First-principles data

## hcp Sn (P63/mmc), at 1.5 GPa
PBE results
remark: doubtful
avg. Fermi velocity vF: 12.59 10⁵ m/s

## trigonal Al3As5Ga3Sb (P3m1), +2% biaxial strain parallel to (0001)
PBEsol results
calculated band gap: 0.00 eV

## tetragonal Al2LaLuO6 (P4/mmm)
SevenNet-0 (machine-learned potential) results
atomic volume: 10.5 Å3/atom

## rhombohedral O3Y2 (R-3c), (0001)-plane biaxial strain: +1.5%, cell clamped out of plane
HSE06@PBE results
calculated lowest direct bandgap: 5.946 eV
experiment: unstrained O3Y2 (Ia-3): band gap 5.6 eV (approximate)